At the BEEF-vdW level, BaSrLa2Co4O10 (I4/mmm) shows a density of states within about 0.4 eV of the Fermi energy of 0.799 states/eV per atom, a spin polarisation near the Fermi level of -61.77 % and a maximum atom-resolved spin moment of 2.136 μB.
At the DFT (r2SCAN) level, TlCsTe (P3m1) shows an E_f of -0.80 eV atom⁻¹.
At the DFT-PBEsol level, the (010) surface of Ni3Co2As2 (Ibam) (d_slab = 11.0 Å) shows a work function φ of 4.41 eV.
According to DFT-PBEsol, the (11-20) surface of RbBrF6 (R-3m) (3.9 Å film) has an electron affinity (EA) of 4.58 eV.